amorphous SiO₂ with an amorphous Al₂O₃ overlayer, Al atom (bonded to 4 O at 1.70 to 1.80 Å; 2.3 Å from the defect's centre; at the interface) at interstitial H (charge +1; 1.5 Å into the amorphous SiO2 from the interface) in a stack / r²SCAN ΔSCF on HSE06 geometries (remark: atoms' shifts narrowly missed their lab check; one small model of the interface; includes a wider rearrangement of the stack; the frozen core made Al's shifts 12% off in test molecules; not converged with the cell's size) / Al 2p chemical shift relative to the same atom in the absence of the defect 0.34 eV
amorphous Al2O3 between Mo(110) electrodes with 6.2 more O per nm², Al atom (bonded to 3 O at 1.76 to 1.81 Å and 1 N at 1.87 Å; bonded to the added N; 3.1 Å into the amorphous Al2O3 from the electrode's outer plane) at interstitial N (1.3 Å outside the electrode's outer plane) in a stack / PBEsol ΔSCF on r²SCAN geometries (remark: atoms' shifts narrowly missed their lab check; one small model of the interface; the stack has a lower, rebuilt form; includes a wider rearrangement of the stack; the shift's zero is unsure by a few tenths of an eV; the frozen core made Al's shifts 12% off in test molecules) / Al 2p BE shift (reference: mean peak position in defect-free amorphous Al₂O₃, 3–5.5 Å from the metal) -1.02 eV / initial-state contribution to the Al 2p core-level shift relative to the average line 3 to 5.5 Å from the metal in defect-free amorphous Al₂O₃ -0.59 eV / Al 2p final-state shift relative to the mean line of defect-free amorphous Al₂O₃ between 3 and 5.5 Å from the metal -0.43 eV
amorphous Al2O3 on amorphous InGaZn4O7, Al atom (bonded to 4 O at 1.76 to 1.77 Å; 5.2 Å into the amorphous Al2O3 from the interface) in a stack / PBEsol ΔSCF on HSE06 geometries (remark: atoms' shifts narrowly missed their lab check; one small model of the interface; the frozen core made Al's shifts 12% off in test molecules) / Al 2p core-electron binding energy shift (ΔCEBE), with the a-Al₂O₃ interior average set to zero 0.23 eV / initial-state Al 2p core-level shift with respect to the average line position inside the a-Al₂O₃ 0.19 eV / screening contribution to the Al 2p binding energy shift relative to the average in the amorphous Al₂O₃ interior 0.04 eV
AlN, vacancy–Zn defect pair (VN–ZnAl), charge 0, atom: Al with 3 N at 1.87 to 1.88 Å, 1.9 Å from the defect / PBEsol ΔSCF on r²SCAN geometries (remark: such values missed their lab check, which had only other elements) / Al 2p BE shift vs. pristine crystal 0.27 eV
alpha-Al₂O₃, Ge–F defect pair (GeAl–FO), charge 0, atom: Al with 5 O at 1.80 to 1.99 Å and 1 F at 1.91 Å, 1.9 Å from the defect / r²SCAN ΔSCF (remark: such values missed their lab check, which had only other elements) / Al 2p BE shift vs. pristine crystal 0.41 eV / Al 2p BE shift due to initial-state effects, relative to the perfect lattice 0.37 eV / final-state contribution to the Al 2p core-level shift relative to the perfect crystal 0.04 eV
fully strained Al₀.₂₅Ga₀.₇₅N epilayer on GaN(0001), Al atom (bonded to 4 N at 1.86 to 1.91 Å; 3.8 Å from the defect's centre; 1.6 Å into the Al0.25Ga0.75N from the interface at the Ga face (0001) of GaN) at interstitial H (charge -1; 2.3 Å into the Al0.25Ga0.75N from the interface at the Ga face (0001) of GaN) in a stack / HSE06 ΔSCF (remark: atoms' shifts narrowly missed their lab check; one small model of the interface; the alloy is an ordered stand-in; the frozen core made Al's shifts 12% off in test molecules) / shift in the aluminum 2p core-electron binding energy from its mean inside the pristine Al₀.₂₅Ga₀.₇₅N -0.46 eV
monoclinic HfO2 (P21/c), Al on Hf's site next to a vacancy of O, charge -1, on the O site with 4 Hf at 2.14 to 2.25 Å, atom: Al with 5 O at 1.85 to 2.05 Å, part of the defect / PBEsol ΔSCF on r²SCAN geometries (remark: such values missed their lab check, which had only other elements) / Al 2p core-level shift with respect to Al_Hf in the -1 charge state -0.29 eV
amorphous Al2O3 between W(110) electrodes, Al atom (bonded to 3 O at 1.82 to 1.95 Å and 4 W at 2.71 to 3.21 Å; 2.2 Å into the amorphous Al2O3 from the electrode's outer plane) in a stack / r²SCAN ΔSCF (remark: atoms' shifts narrowly missed their lab check; one small model of the interface; the stack has a lower, rebuilt form; the shift's zero is unsure by a few tenths of an eV; the frozen core made Al's shifts 12% off in test molecules) / ΔBE(Al 2p) vs. the mean in amorphous Al₂O₃ at 3–5.5 Å from the metal -1.86 eV
amorphous Al₂O₃ with an amorphous HfO₂ overlayer, Al atom (bonded to 4 O at 1.72 to 2.02 Å; 1.8 Å from the defect's centre; 1.6 Å into the amorphous Al2O3 from the interface) at an O vacancy (charge 0; 1.9 Å into the amorphous Al2O3 from the interface) in a stack / PBEsol ΔSCF on HSE06 geometries (remark: atoms' shifts narrowly missed their lab check; one small model of the interface; the frozen core made Al's shifts 12% off in test molecules) / ΔBE(Al 2p) vs. the interior mean of defect-free amorphous Al₂O₃ -1.03 eV / initial-state (IS) core-level shift ΔE_IS of Al 2p, with the mean binding energy inside the defect-free amorphous Al₂O₃ taken as zero -0.45 eV / Al 2p final-state shift, referenced to the mean peak position in the interior of the pristine amorphous Al₂O₃ -0.58 eV
amorphous InGaZnO₄ with an amorphous Al₂O₃ overlayer, Al atom (bonded to 4 O at 1.72 to 1.78 Å; 3.4 Å from the defect's centre; 0.9 Å into the amorphous InGaZnO4 from the interface) at an O vacancy with added 2 F (charge 0; 0.5 Å into the amorphous Al2O3 from the interface) in a stack / r²SCAN ΔSCF on HSE06 geometries (remark: atoms' shifts narrowly missed their lab check; one small model of the interface; includes a wider rearrangement of the stack; atoms move off their sites; the frozen core made Al's shifts 12% off in test molecules; the band offset between the layers probably has the wrong sign) / ΔBE(Al 2p) vs. the interior mean of defect-free amorphous Al₂O₃ -0.45 eV
GaN, F–Al defect pair (FN–AlGa), charge +2, atom: Al with 3 N at 1.85 to 1.86 Å and 1 F at 1.88 Å, part of the defect / r²SCAN ΔSCF (remark: such values missed their lab check, which had only other elements) / Al 2p core-level shift with respect to Al_Ga in the 0 charge state 1.53 eV / initial-state contribution to the Al 2p core-level shift relative to substitutional Al on the Ga site in charge state 0 1.40 eV / final-state relaxation contribution to the Al 2p BE shift (reference: Al on the Ga sublattice at charge 0) 0.13 eV
anatase TiO₂, F–Al defect pair (FO–AlTi), charge 0, atom: Al with 5 O at 1.85 to 1.90 Å and 1 F at 1.91 Å, part of the defect / r²SCAN ΔSCF (remark: such values missed their lab check, which had only other elements) / Al 2p core-level shift with respect to Al_Ti in the -1 charge state 0.24 eV / initial-state contribution to the Al 2p core-level shift relative to substitutional Al on the Ti site in charge state -1 0.17 eV / final-state relaxation contribution to the Al 2p BE shift (reference: Al on the Ti sublattice at charge -1) 0.07 eV